Compound & Symmetry & Theory & Remark & Result \\
\hline
Hg2SiGeP4 & I-4 & DFT (LDA) & - & CBM effective mass 0.07 m_e \\
Ge3C & P-3m1 & GFN1-xTB (tight binding) & without LO-TO splitting & highest optical phonon frequency at Γ 526 cm⁻¹ \\